Task: estimate the r2SCAN+rVV10 result for IrO2(100) [P4_2/mnm] on Sr3V2O8(01-12) [R-3m].
Answer: minimum distance across the interface d_min 1.99 Å and interface dipole barrier 1.59 eV